SrIr2O6 in P-31m, ε_[0001] = +2.25%, uniaxial by DFT-PBEsol => density of states within about 0.2 eV of the Fermi level 0.767 states/eV per atom, spin polarisation near the Fermi level 23.32 %, largest spin moment on one atom 0.455 μB, energy relative to the unstrained cell 0.818 meV/atom, uniaxial stress, positive in tension 1.308 GPa
NiAuCu2In8 in I4/mmm by DFT-PBEsol => lowest optical phonon at the zone centre (negative if imaginary) 68.16 cm⁻¹
W2FePt9 in P4/mmm by HISS => net magnetic moment 0.16 μB/atom
D022 titanium trialuminide by mBEEF => volume 15.6 Å³/atom
ruthenium tetroxide in C2/c, -3% (100) biaxial strain, out-of-plane dimension fixed by HSE06+D3(BJ) => calculated smallest direct gap 3.480 eV
tetraarsenic trisulfide in R-3m by HSE12 => calculated smallest direct gap 0.471 eV
Zr2Fe2GeSb in I-42d, spins ferromagnetic by DFT-r2SCAN => net magnetic moment 0.50 μB/atom
Rb2MgMnF6 in P4/mmm, +1% biaxial strain in the (001) plane by DFT-PBEsol (remark: not the ground state) => largest spin moment on one atom 4.111 μB, energy relative to the unstrained cell 1.069 meV/atom, mean in-plane stress, positive in tension 1.255 GPa
Fe3CuO in Pm-3m by BEEF-vdW (remark: without LO-TO splitting) => highest zone-center phonon frequency 605 cm-1
Cu2PtNiAl4 in Pmmm by DFT-HSE06 => density of states within about 0.4 eV of the Fermi level 0.190 states/eV per atom
K2ZrCl4Br2 in I4/m by TM => formation energy -2.00 eV/atom
Sc3Te2S2 in C2/m by MACE-MPA-0 (machine-learned potential) => volume 25.2 Å³/atom
Ga5N4P in I-4m2, constrained to the Al5N4P lattice by vdW-DF2 => density of states within about 0.2 eV of the Fermi level 0.039 states/eV per atom
PtAuIn3 in P2/m by DFT-PBEsol => formation energy -0.31 eV/atom
NbNiSi in Pnma by vdW-DF-cx (remark: doubtful: it includes the strain energy of another functional's geometry) => formation energy -0.75 eV/atom
SnZnO2 in P21/m by r2SCAN+D3(BJ) => formation energy -1.38 eV/atom
SrCaP4 in C2, at 3 GPa by DFT (LDA) (remark: doubtful: the k-mesh, or the interpolation on it, may be too coarse) => density of states within about 0.2 eV of the Fermi level 0.267 states/eV per atom
erbium oxyfluoride in Cmme by WC => largest spin moment on one atom 2.895 μB
HfSn2PtS8 in P3m1, +3.6% biaxial strain in the (0001) plane by r2SCAN+rVV10 => median energy of the optical transitions 4.433 eV, energy relative to the unstrained cell 29.82 meV/atom, mean in-plane stress, positive in tension 5.824 GPa
LiCoSe2 in R-3m by DFT-r2SCAN => density 5.527 g/cm³, mean distance to the nearest neighbour 2.491 Å, lattice constant a 3.561 Å, lattice constant c 18.37 Å, mean distance from the Co site to its 6 nearest neighbours 2.410 Å
VAgZn6 in P4/mmm by BEEF-vdW => density of states within about 0.2 eV of the Fermi level 0.484 states/eV per atom
La6P3As2Bi in C2/m by DFT-HSE06 => calculated band gap 0.00 eV
TiVGe in P-62m by DFT-PBEsol => net magnetic moment 0.19 μB/atom
molybdenum dioxide in C2/m by DFT-HSE06 => net magnetic moment 0.67 μB/atom